Calculated properties

AuAg7 in No. 225, Pt(Ag) center (next to 12 Ag), 1/28 substitution / AM05 (remark: doubtful: it includes the strain energy of another functional's geometry) / substitutional energy: 0.03 eV
NaSrAs in No. 216, (110) slab, 7.6 Å slab / optB88-vdW / electron affinity: 3.19 eV
Mn10FeOs in No. 1 / SevenNet-l3i5 (machine-learned potential) / ΔHf: -0.03 eV/atom
Hf2ZrTiO8 in No. 12, V(Hf)× center, 36-atom simulation cell / PBEsol (remark: doubtful) / cell spin magnetic moment: 3.942 Bohr magnetons
V2Mn3CoSi2 in R3m, (11-20) surface, 7.9 Å film / r2SCAN (remark: doubtful) / N(E) within ~0.2 eV of EF: 0.439 states/eV per atom / electron spin polarization in an energy window around EF: -55.44 % / maximum local spin moment: 3.374 Bohr magnetons
Sc4PdGa3 in No. 123, (110) slab, 4.7 Å slab / HSE06 (remark: doubtful: it includes the strain energy of another functional's geometry) / surface energy per unit area: 1.30 J m⁻²
Ir2S3 (iridium(III) sulfide) in No. 60, (010) slab, 6.0 Å slab / r²SCAN+SOC (remark: doubtful: it includes the strain energy of another functional's geometry) / surface energy per unit area: 1.36 J m⁻²
Ba4BiTeO in P21/m / HSE06 / N(E) within ~0.4 eV of EF: 0.586 states/eV per atom
AuAsTe in No. 8, (010) slab, 10.0 Å slab / r2SCAN (remark: doubtful: it includes the strain energy of another functional's geometry) / surface energy per unit area: 0.73 J m⁻²
WMo3Se6Te2 in No. 44, V(Se)× center (site 2 of 3), 24 atoms per supercell, pure elements as reference / rev-vdW-DF2 (remark: doubtful: it includes the strain energy of another functional's geometry) / E_f: 3.18 eV
Hf3TiIn in No. 63 / PBEsol / computed energy band gap: 0.00 eV
Sc2AlSi2 in No. 127, B(i)× center, 30-atom simulation cell / rVV10 / N(E) within ~0.4 eV of EF: 0.399 states/eV per atom
VCr2AlB4 in No. 47 / HSE06 / N(E) within ~0.4 eV of EF: 0.246 states/eV per atom
La2Sc4Ge3O2 in No. 139 / MACE-MPA-0 (machine-learned potential) / lowest q = 0 optical phonon frequency ν_opt (minus sign if imaginary): 59.59 cm⁻¹
BeAg2GeSe4 in No. 82, Bi(Se) center, 1/16 substitution / HSE06 / computed largest eigenvalue gap in the neighborhood of the Fermi level: 0.688 eV / computed HOMO-LUMO energy gap ΔEHL: 0.688 eV / cell spin magnetic moment: 1 Bohr magnetons / maximum local spin moment: 0.215 Bohr magnetons
Hf2PtNiGe2 in No. 8 / HSE06 / computed energy band gap: 1.05 eV
Sc5SnTe5 in No. 12, (100) slab, 18.4 Å slab / HSE06 / N(E) within ~0.2 eV of EF: 0.337 states/eV per atom
Ta2W3Mo3 in No. 25, Nb(Mo) center (next to 4 Mo, 2 Ta and 2 W), 1/12 substitution / r²SCAN+SOC (remark: doubtful: it includes the strain energy of another functional's geometry) / substitutional energy: -0.05 eV
Ba2PtCuZn6 in R-3m, Li substituting for Zn, 1 in 18 / r2SCAN / N(E) within ~0.4 eV of EF: 0.485 states/eV per atom
Ba2AgSbO6 in No. 87 / HSE06 / computed energy band gap: 2.07 eV
Al2O3 (aluminum oxide) in No. 14 / MS1 / computed largest eigenvalue gap in the neighborhood of the Fermi level: 5.111 eV / computed HOMO-LUMO energy gap ΔEHL: 5.111 eV [expt.: Al2O3 (phase not stated): band gap = 8.7 eV (approximate value)]
Ba3Cu2O5 in No. 71, (010) slab, 6.1 Å slab / HSE06 / ionization potential (IP): 3.87 eV
Ta3AsP2 in No. 187 / MACE-MPA-0 (machine-learned potential) / ΔHf: -0.74 eV/atom
SrCaAuAg, slab cut parallel to the (110) plane, ca. 8 Å thick, outermost silver exchanged for mercury / rev-vdW-DF2 / work function Φ: 3.05 eV